First-principles data

According to DFT (PBE), a free-standing 2D crystal of Fe2AsPTe6 (remark: doubtful: the cell and its end members may not have kept one structure) has an alloy formation energy referenced to the corresponding FePTe3 and FeAsTe3 sheets of 2.307 meV atom⁻¹.